Calculated properties

LaAuTe2 in Pnnm, No. 58 by HSE06 -> calculated Eg 2.00 eV
ScInAl2N4 in P2/m, +1% biaxial strain in the (001) plane by MS2 -> calculated Eg 2.20 eV
Cd3S2Se in Cmc21, No. 36 by rev-vdW-DF2 -> calculated Eg 0.82 eV
Hf2ZrNbN4 in P3m1 by AM05 -> calculated Eg 0.00 eV
Ga2Te3 in Imm2 by B3PW91 -> calculated Eg 1.34 eV [lab value: Ga2Te3 (F-43m): band gap 1.1 eV (298 K)]
ordered Sr0.5Ca0.5Sc2O4 in F-43m, No. 216 by HSE06 -> calculated Eg 5.43 eV
RbMgBi in P4/nmm by HSE06 -> calculated Eg 0.91 eV
MgLaAg2Zn2 in P-3m1, No. 164 by r2SCAN+D3(BJ) -> calculated Eg 0.00 eV
BaCdPt2Al in I-4m2, No. 119 by r2SCAN -> calculated Eg 0.00 eV
ordered W0.25Mo0.75S2 in P-6m2, No. 187, +1.12% shear deformation between [1-100] and [0001] by r2SCAN+D3(BJ) -> calculated Eg 0.99 eV
BaCaZnBi2 in Cmc21, +1% biaxial strain in the (001) plane by r2SCAN -> calculated Eg 0.28 eV
ScHf2Cu3 in P4/mmm, No. 123, lattice parameters set to ScHf2Rh3 values by HISS -> calculated Eg 0.00 eV
BaGeAs2O8 in C2/m, -1% biaxial strain in the (001) plane by HSE06 -> calculated Eg 5.18 eV
SrCaPt2Ga in Imm2, No. 44, under biaxial strain of -0.5% in the (010) plane by HSEsol -> calculated Eg 0.00 eV
L12 YTl3 by HSEsol -> calculated Eg 0.00 eV [lab value: band gap 0 eV (L1_2, a metal, no gap)]
aluminium nitride (AlN) in Fm-3m, No. 225, -3% (110) biaxial strain, out-of-plane dimension fixed by GW (G₀W₀@LDA) -> calculated Eg 6.00 eV [lab value: unstrained AlN (hexagonal): band gap 6.2 eV (300 K, direct)]
H5NCl2 in Imm2, No. 44 by DD-r2SCANH -> calculated Eg 9.09 eV
MoNi in Pmma, No. 51 by HSE06 -> calculated Eg 0.00 eV
SrCaS2 in P4/mmm by r2SCANh -> calculated Eg 3.46 eV
lead metatantalate (PbTa2O6) in P4/mmm, No. 123, +0.75% strain applied along the [001] axis by r2SCAN0 -> calculated Eg 4.33 eV
ScPtAs in F-43m, on the lattice of ScPtSb by PBEsol -> calculated Eg 0.00 eV
HgZn5S3Se3 in P3m1 by PBEsol -> calculated Eg 0.77 eV
NbCoSi in P-62m, No. 189 by HSE06 -> calculated Eg 0.00 eV
BaAu2P4 in Fddd, No. 70 by HISS -> calculated Eg 0.85 eV